Simulation summary

* rhombohedral Mg2RuFeO6 (space group R3, No. 146): SCAN+rVV10 computed largest spacing between adjacent energy levels near the Fermi level 0.563 eV, computed gap between the highest occupied and lowest unoccupied levels 0.563 eV
* K2UO4 (space group I4/mmm), (001) surface, 6.6 Å film: HSE06 electron affinity χ 0.71 eV
* Ba2Cu2BiS5 (space group C2/m), (010) surface, 6.0 Å film: GGA-PBEsol electronic DOS in a window of about ±0.2 eV centered on the Fermi energy 0.519 states/eV per atom
* tetragonal Mg2Cd2Hg4TeSe7 (space group I4mm, No. 107): PET-OMat-S (machine-learned potential) (remark: doubtful: the cell and its end members may not have kept one structure) enthalpy of mixing ΔH_mix from the P4mm end members MgCdHg2Te4 and MgCdHg2Se4 24.13 meV/atom
* MnNi5 (space group P-62m): PET-OMat-S (machine-learned potential) (remark: without LO-TO splitting) top zone-centre optical mode 287 cm^-1
* Ni4Cu4Zn (space group I4/mmm): r²SCAN+SOC electronic DOS in a window of about ±0.4 eV centered on the Fermi energy 0.932 states/eV per atom
* monoclinic Rb4Hg2O (space group C2/m, No. 12), (110) slab, 8.2 Å film: HSE06 (remark: doubtful: it includes the strain energy of another functional's geometry) γ_surf 0.11 J m-2
* Heusler FeCo2Ga, Hg_Ga, 1 in 8: r²SCAN electronic DOS in a window of about ±0.4 eV centered on the Fermi energy 0.483 states/eV per atom, spin polarisation near the Fermi level -28.26 %, net magnetic moment of the simulation cell (spin only) 43.1 μB, maximum site-projected spin moment 3.005 μB
* cubic CoRh2Se4 (space group Fd-3m, No. 227): r²SCAN electronic DOS in a window of about ±0.4 eV centered on the Fermi energy 0.624 states/eV per atom
* Pt4S2Se3Te3, Sb_Te (site 1 of 3) in a sheet, 1 in 6: r²SCAN+D3(BJ)-ATM (remark: doubtful) work function Φ 4.59 eV
* tetragonal AgCu4Zn5 (space group P4/mmm, No. 123), (110) slab, 8.1 Å film: SG4 (remark: doubtful) electronic DOS in a window of about ±0.2 eV centered on the Fermi energy 0.270 states/eV per atom
* monoclinic NiAgSe3 (space group C2/m, No. 12), (010) slab, 17.3 Å film: LDA work function Φ 5.17 eV
* rhombohedral Ca3PtNi8 (space group R-3m, No. 166), Sr_Ca (20-fold site), 1 in 9: GGA-PBEsol (remark: doubtful: it relaxed to a cell whose proportions differ from the given one's by over 8%) substitution energy E_sub 0.53 eV
* Ti5Mo5Ge3Si3 (space group Cm), Zr substituting for Ti (next to 2 Ge, 2 Mo, 3 Si and 4 Ti), 1 in 10: MACE-MPA-0 (machine-learned potential) substitution energy E_sub 0.04 eV
* orthorhombic Pd3Se2 (space group Cmcm, No. 63): r²SCAN+SOC (remark: doubtful: it includes the strain energy of another functional's geometry) formation energy from the elements -0.25 eV per atom
* tetragonal CoPd3 (space group P4/mmm, No. 123): GGA-PBEsol cell volume per atom 13.7 A^3/atom